1. C15 TaCo2 in Fd-3m, no. 227: r2SCAN lattice constant a 6.756 Å [experiment: a = 6.72 Å (β, C15 Cu2Mg type, high-temperature phase)]
2. rhombohedral Ni3C: r2SCAN lattice constant a 4.551 Å, unit-cell edge length c 12.82 Å, ρ_calc 8.149 g cm⁻³, average nearest-neighbor distance 1.867 Å, mean bond length at the Ni site for 2-fold coordination 1.867 Å [experiment: a = 4.583, c = 12.99 Å (trigonal); Ni3C (trigonal, R-3c): density = 7.957 g/cm³]
3. epsilon-TiO, Ni substitutional on Ti (NiTi) (6-fold site), 1 in 18: r2SCAN lattice constant a 4.995 Å, unit-cell edge length c 2.862 Å, lattice volume change on a per-atom basis 0.436 %
4. BaGaBO3F2 in P63/m, no. 176, Sr substitutional on Ba (SrBa), 1 in 6: r2SCAN lattice constant a 4.879 Å, unit-cell edge length c 9.499 Å, average bond length at the dopant site (12 nearest neighbors) 2.830 Å, lattice volume change on a per-atom basis -1.415 %
5. TaNbAsP in P1, no. 1: r2SCAN lattice constant a 3.409 Å, b-axis length 6.272 Å, unit-cell edge length c 6.742 Å
6. IrNi3Si2 in Pmc21, no. 26, Fe substitutional on Ni (FeNi) (next to 8 Ni and 5 Si), 1 in 12: r2SCAN lattice constant a 3.648 Å, b-axis length 6.912 Å, unit-cell edge length c 5.532 Å, average bond length at the dopant site (13 nearest neighbors) 2.647 Å, lattice volume change on a per-atom basis 0.581 %
7. spinel Mg2SiO4, Lu substitutional on Mg (LuMg), 1 in 8: HSE06 lattice constant a 8.211 Å, average bond length at the dopant site (6 nearest neighbors) 2.215 Å, lattice volume change on a per-atom basis 5.733 %
8. InGaZnO4 in R3m, no. 160: r2SCAN lattice constant a 3.319 Å, unit-cell edge length c 25.81 Å